When BaLaSiO3N (space group Pnma) is calculated with r2SCAN meta-GGA, the modulus of rigidity is 32.9 GPa and the Young's modulus (Y) is 88.9 GPa.
We ran r2SCAN meta-GGA on Ba8Hf3Ta4O24 (space group Cmmm, orthorhombic) and found that its modulus of rigidity is 86 GPa and its Young's modulus (Y) is 216 GPa.
When Pt2ZnGa (space group I4/mmm) is calculated with r2SCAN meta-GGA, the modulus of rigidity is 51 GPa and the Young's modulus (Y) is 139 GPa.
When ZnBe3Se4 (space group Pmn2_1, orthorhombic) is calculated with r2SCAN meta-GGA, the modulus of rigidity is 47 GPa and the Young's modulus (Y) is 118 GPa.